We ran RPBE//PBE0-D3(BJ) on the gas-phase reaction cyclo[C(CH(CH3)2)CH2CH2C(CH3)CHCH] → cyclo[C(CH(CH3)2)CHCH2C(CH2)CHCH] + H2 (remark: not checked against measurements) and found that its reaction enthalpy at 298 K is 92.3 kJ/mol.

When O vacancy near the amorphous HfO₂/amorphous InGaZnO₄ interface (2.4 Å into the amorphous InGaZnO4 from interface 1, total charge +1, reaction: H in the O vacancy → the vacancy + H on a nearby anion) is calculated with r2SCAN meta-GGA (remark: one path at one site in one model; the products have a lower arrangement; not checked against measurements), the reverse barrier is 0.41 eV and the reaction energy (final less initial state) is 0.74 eV.

We ran transition-state theory on optB88-vdW//r2SCAN+rVV10 on the reaction O-H* + Hf(NEtMe)4 → O-Hf(NEtMe)3* + HNEtMe (with further changes of bonds; Hf(NEtMe)4 = tetrakis(ethylmethylamido)hafnium) on amorphous SiO2 with 4.1 OH per nm² (1.45 nm² cell, gas at 10 Pa) (remark: not checked against measurements; an upper limit; one patch of a glass that a learned potential made; other bonds change too; the slab has a lower form) and found that its Arrhenius activation energy of desorption of the gaseous product (250 °C) is 1.32 eV and its log10 of the rate constant of desorption of the gaseous product in s⁻¹ (250 °C) is 5.4.

When the gas-phase dissociation Fe(CO)3(PH3) → Fe(CO)2(PH3) + CO is calculated with B2GP-PLYP-D3(BJ)//ωB97X-D3(BJ) (remark: not checked against measurements; a ground state's spin is unsure; spin-contaminated; an electronic state is unsure), the bond dissociation energy at 0 K is 2.28 eV.

When the gas-phase dissociation WCl5(SMe) → WCl5 + SMe is calculated with B2GP-PLYP-D3(BJ)//ωB97X-D3(BJ) (remark: not checked against measurements), the bond dissociation energy at 0 K is 1.77 eV.

When the gas-phase unimolecular decomposition of the GeH₃(SH) cation to the GeH₃ cation and neutral SH is calculated with ωB97M-V//ωB97X-D3(BJ) (remark: not checked against measurements), the dissociation energy at 0 K is 1.76 eV.

We ran harmonic transition-state theory on optB88-vdW//rev-vdW-DF2 on the reaction Mo(PhEt)2* → Mo(cyclo[C(CHCH3)CHCHCHCHCH])(PhEt)* + H* on Mo(110) precovered with 4.6 CN per nm² (1.75 nm² cell, PhEt: ethylbenzene) (remark: the same calculation in rev-vdW-DF2 missed its lab check on clean surfaces' barriers; any barrier to entering the layer is left out) and found that its log10 of the reaction probability per collision from the gas (300 °C, if the layer doesn't block it) is 0.0.

When Mo(NH₂)F₂ on Mo/N-terminated β-Mo₂N(001) is calculated with rev-vdW-DF2 (remark: this method missed its lab check), the formation energy (against Mo(s), HF(g), NH3(g) and H2(g)) is -3.19 eV.

We ran r2SCAN-D4//ωB97X-D3(BJ) on the reactant-side complex (gas-phase protolysis, WOCl₄ + HCOOH → WO(HCOO)Cl₃ + HCl) (singlet) (remark: not checked against measurements) and found that its enthalpy at 298 K relative to the separated reactants is -68.3 kJ/mol.

We ran r2SCAN ΔSCF on an In atom (neighbours O at 2.07, 2.12, 2.13, 2.14 and 2.36 Å; nearest metal Zn at 3.20 Å; 2.57 Å from the defect) at an O vacancy (charge +2; the missing O was bonded to 1 In, 1 Ga and 1 Zn; nearest metals Zn at 2.3 Å, In at 2.6 Å, Ga at 2.7 Å, Zn at 3.2 Å and In at 3.4 Å) in am-InGaZnO₄ (remark: not checked against measurements; a learned potential made the glass; without the cell's charged background, about 0.2 eV higher per unit of positive charge) and found that its core-level In 3d binding-energy shift (relative to its element's mean in the defect-free film) is 0.20 eV.

When an O atom (bonded to 3 In; 3.19 Å from the defect) at an O vacancy (charge 0; the missing O was bonded to 4 In; nearest metals In at 1.8 Å, In at 2.0 Å, In at 2.6 Å, In at 3.0 Å and In at 3.7 Å) in am-In₂O₃ is calculated with LAK on r2SCAN geometries (remark: such values missed their lab check; a learned potential made the glass; it may ionize in a larger cell), the quadrupole coupling C_Q of ¹⁷O is 4.09 MHz.

When an isolated pair of neutral B and Os atoms (lowest electronic state found, relative to the separate atoms) is calculated with scalar-relativistic r2SCAN (remark: not checked against measurements; lacks spin-orbit coupling, which matters here), the interaction energy (0.7 Å apart) is 188.8 eV, the interaction energy (0.8 Å apart) is 110.1 eV, the interaction energy (0.9 Å apart) is 64.55 eV, the interaction energy (1 Å apart) is 37.42 eV, the interaction energy (1.1 Å apart) is 20.11 eV and the interaction energy (1.2 Å apart) is 9.608 eV.

When the reaction Ni(tmeda)Cl2* + Al* → Ni(tmeda)Cl* + AlCl* on Al/Ni-terminated NiAl(110) (tmeda: tetramethylethylenediamine) is calculated with RPBE//rev-vdW-DF2, the activation barrier from the separately adsorbed reactants is 0.02 eV.

We ran rev-vdW-DF2 on the Zn_Si defect 0.3 Å beneath the Ni/Si-terminated (111) surface of NiSi (axes b < a < c) (remark: this method missed its lab check on pure metals) and found that its substitution energy (Zn taken from solid Zn, Si returned to solid Si) is 0.32 eV and its segregation energy (from the like site 4.9 Å deep, negative if this site is favored) is -0.33 eV.

When a surface W atom (bonded to 10 W, and to Si of the adsorbate; 0.1 Å above the adsorbate-free surface's top heavy atom; one of 2 alike) beside reacted SiCl4 (split into ClSi (on W) and 3 × Cl (on W)) on pristine W(110) (coverage 0.88 per nm²) is calculated with RPBE ΔSCF on r2SCAN+rVV10 geometries (remark: its lab check passed, but had no case like this; other products may be lower), the core-level W 4f7/2 binding energy (from the Fermi level, calibrated to one measured line) is 31.24 eV and the core-level W 4f7/2 binding-energy shift (relative to the substrate's own line) is -0.15 eV.

When Bi incorporated on the Sn sublattice (BiSn) in inverse spinel dizinc stannate (P4₁22, #91) is calculated with r2SCAN with HSE06 band edges (remark: such peaks were too low in GaN; this method missed its lab check on levels), the emission peak if radiative (hole capture at charge 0) is 1.35 eV.

We ran HSE06 hybrid DFT on interstitial Na in rhombohedral LaAlO3 (R-3c) (remark: this charge state isn't settled) and found that its distance from the Na atom to its nearest neighbour, O (charge +1) is 2.03 Å and its distance from the Na atom to its nearest neighbour, O (charge 0) is 2.03 Å.

When an O atom (bonded to 2 Si at 1.64 Å with an angle of 128°; 3.6 Å from the defect's centre; 3.1 Å into the amorphous SiO2 from the interface) at a Si dangling bond (backed by three O) (charge 0; spin moment 1 μB; 3.5 Å into the amorphous SiO2 from the interface) in a stack of SiO₂/Si(110) stack (structure 2) is calculated with HSE06 ΔSCF (remark: atoms' shifts narrowly missed their lab check; one small model of the interface; the mean of any spin-split line), the core-level O 1s binding-energy shift (relative to the same atom without the defect) is 0.01 eV.

When Ni on Si's site in 4H-SiC (P63mc) (on the hexagonal site of Si, net spin 1 μB at charge +1 and 2 μB at charge 0) is calculated with HISS (remark: such values missed their lab check), the emission width at 0 K (electron capture at charge +1) is 0.37 eV.

When N at the Σ5 (310)[001] symmetric tilt grain boundary in fcc Cu (one solute atom per 0.81 nm²) is calculated with RPBE (remark: the same calculation in r2SCAN missed its lab check), the segregation energy from an interstitial site in bulk Cu (negative if bound) (most stable site) is -0.70 eV.

We ran RPBE on r2SCAN geometries on Mn impurity in cubic elemental tantalum (Im-3m, #229) (remark: the same calculation in r2SCAN missed its lab check; this route is in doubt) and found that its equilibrium activation energy of diffusion as an interstitial, from its most stable site is 3.11 eV.

We ran rev-vdW-DF2 on O₂ on unpassivated, bare Pt(111) (coverage 0.94 per nm², intact) (remark: the same calculation in r2SCAN+rVV10 missed its lab check) and found that its adsorption energy (negative if bound) is -0.80 eV.

We ran dielectric-dependent range-separated hybrid r2SCAN on S_ad on free-standing ML 2H-MoS₂ at 2% tensile biaxial strain and found that its most stable charge with Fermi level in mid gap is 0.00 e and its only stable charge is 0.00 e.

We ran r2SCAN ΔSCF on r2SCAN+rVV10 geometries on an O atom (in CH2O2; bonded to C, and to Si of the surface) of reacted HCOOH (inserted into a surface Si-Si bond) on Cl-terminated Si(100)-(2×1) (one Cl per dimer atom) (coverage 0.85 per nm²) (remark: not checked against measurements; other products may be lower) and found that its core-level O 1s binding-energy shift (relative to O bonded to C in gaseous HCOOH) is -1.54 eV, its initial-state part of the O 1s shift (relative to O bonded to C in gaseous HCOOH) is 1.42 eV and its final-state (screening) part of the O 1s shift (relative to O bonded to C in gaseous HCOOH) is -2.96 eV.

We ran binary-encounter-Bethe (BEB) theory on Hartree-Fock orbitals with an ωB97M-V threshold on gaseous Ti(OEt)3 (name: triethoxotitanium) (remark: not checked against measurements; Hartree-Fock's electronic state may differ from DFT's) and found that its total electron-impact ionization cross section at 8 eV is 0.0807 Å², its total electron-impact ionization cross section at 10 eV is 0.232 Å², its total electron-impact ionization cross section at 12 eV is 0.506 Å², its total electron-impact ionization cross section at 15 eV is 2.23 Å², its total electron-impact ionization cross section at 20 eV is 6.96 Å² and its total electron-impact ionization cross section at 30 eV is 14.6 Å².

When the reaction N-H* + Hf(NMe2)4 → N-Hf(NMe2)3* + HNMe2 (Hf(NMe2)4 = tetrakis(dimethylamido)hafnium) at a full inhibitor layer of butylamine (bound by BuNH2 → C4H11N*; 1.7 per nm²), less one molecule per cell, on a-Si₃N₄ slab terminated by NH₂ (4.3 nm⁻²) and NH (4.3 nm⁻²) (1.16 nm² cell) is calculated with ωB97M-V//r2SCAN+rVV10 (remark: not checked against measurements; its edge-sharing tetrahedra may be unusually reactive; one patch of a glass that a learned potential made; the slab has a lower form), the transition-state energy (relative to the separated reactants) is -1.30 eV, the activation barrier (from the adsorbed state) is 0.49 eV, the shift of the transition-state energy by the inhibitor (inhibited less uninhibited surface, each at its best site) is -0.31 eV, the reaction energy (from the separated reactants to the adsorbed products) is -1.37 eV and the reaction energy (from the separated reactants to the separated products) is -1.55 eV.

When the etch step CF4(g) → CF3 (on 1 O and 1 Ti) + F (on 1 Ti) (CF4 breaking its C-F bond) on anatase TiO₂(001) without adsorbates (1.28 nm² cell) is calculated with rev-vdW-DF2//r2SCAN+rVV10 (remark: not checked against measurements), the adsorption energy before reaction (negative if bound) is -0.14 eV and the reaction energy (from the separated reactants to the product) is -2.36 eV.

We ran RPBE on the jump of one host Si atom into a neighboring Si vacancy in W5Si3 (I4/mcm) (3.79 Å jump with fractional vector 0.33, -0.17, -0.25, from the 4a Si site to the 8h Si site) (remark: not checked against measurements) and found that its energy barrier is 4.54 eV and its energy barrier of the reverse jump is 5.29 eV.

We ran r2SCAN+rVV10 on the reaction CH3* + H* → CH4(g) (recombinative desorption) at facing atoms of two dimer rows (Ge-CH3 and Ge-H) on hydrogen-passivated (2×1) reconstruction of the silicon (001) surface, outside the reaction site (2.36 nm² cell) and found that its zero-point correction to the activation barrier (from the start of the path) is -0.07 eV.

When an O atom (bonded to 4 In; 3.82 Å from the defect) at interstitial H (charge -1; as a hydroxyl; nearest metals Zn at 2.3 Å, Zn at 2.6 Å, Zn at 2.6 Å, In at 2.7 Å and Ga at 3.0 Å) in amorphous In-Ga-Zn oxide (In:Ga:Zn = 5:1:3) is calculated with LAK on r2SCAN geometries (remark: such values missed their lab check; a learned potential made the glass; it may ionize in a larger cell; metals trap two of the electrons, and in HSE06 such forms are almost never as stable as charge +1), the quadrupole coupling C_Q of ¹⁷O is -2.05 MHz.

We ran rev-vdW-DF2 on the reaction CH₃C(O)CHC(CH₂)O* + O* → CH₂C(O)CHC(CH₂)O* + OH* on the Rh(111) surface (remark: this method missed its lab check; the barrier may be too low, as DFT didn't follow the whole path) and found that its activation barrier from the separately adsorbed reactants is 0.85 eV.

We ran scalar-relativistic r2SCAN on a single gas-phase pair of neutral Ti and I atoms (lowest electronic state found, relative to the separate atoms) (remark: not checked against measurements) and found that its interaction energy (0.6 Å apart) is 1074.2 eV, its interaction energy (0.7 Å apart) is 633.7 eV, its interaction energy (0.8 Å apart) is 401.4 eV and its interaction energy (0.9 Å apart) is 266.8 eV.